First-principles data

Crystal  System  Theory  Remark  Result
transfer of one chlorine atom from SiH$_{3}$Cl* to the surface, leaving SiH$_{3}$*, on CoSi(100) (Co/Si-terminated, 3.4 preadsorbed CO/nm²)  slab cell with a surface area of 1.17 nm²  optB88-vdW//rev-vdW-DF2  the same calculation in rev-vdW-DF2 missed its lab check on clean surfaces' barriers; the barrier may be too high, as the path starts above the reactants' lowest state  E$_{a}$ of the reverse step, with the products adsorbed apart as the reference 0.58 eV; E$_{TS}$ − E(gas-phase reactant) -1.08 eV
aqueous cleavage of the Si-H bond of SiH-H on an edge of a ten-atom cage cut from silicon and capped with H, as on a (100) face (a cluster model of silicon) by HF with H3O⁺  microsolvated by 3 additional H2O, c(preassociated etchant) = 1 mol/L, direct path without an adduct  ωB97M-V/SMD//B3LYP-D4  this method missed its lab check  complexation free energy at 25 °C (reactant complex minus separated reactants) 32.5 kJ/mol; free energy change at 25 °C from the separate reactants to the transition state for Si-F bond making, Si-H bond breaking and 3 H transfers 98.7 kJ/mol; Gibbs energy ΔG of the post-reactive complex relative to the reactants at infinite separation (25 °C) -40.7 kJ/mol
amorphous 4:1:1 indium-gallium-zinc oxide  O atom (bonded to 3 In and 1 Ga; 2.87 Å from the defect) at an O vacancy with one H 4.1 Å away (charge -1; as H on metal; the missing O was bonded to 3 In and 1 Ga; the metals nearest to the vacant site are In at 1.6 Å, In at 1.7 Å, In at 2.5 Å, In at 3.3 Å and In at 3.4 Å)  r2SCAN meta-GGA  not checked against measurements; a learned potential made the glass; it may ionize in a larger cell; metals trap two of the electrons, and in HSE06 such forms are almost never as stable as charge +1; without the cell's charged background, about 0.2 eV higher per unit of positive charge; with the core hole its sign may differ  O 1s BE shift (initial state only) vs. mean O BE of the defect-free film 0.70 eV; initial-state O 1s core-level shift (CLS) from the same atom's binding energy in the pristine structure -0.06 eV
layered hexagonal AlN alloyed with Mg and Ti (8.33% and 8.33% of the cation sublattice, respectively), flat layers imposed  -2% biaxial strain relative to the wurtzite phase's (0001) plane, one Al$_{40}$Mg$_{4}$Ti$_{4}$N$_{48}$ SQS cell  DFT-LDA  not checked against measurements  total energy relative to the wurtzite-structure film 446.0 meV per formula unit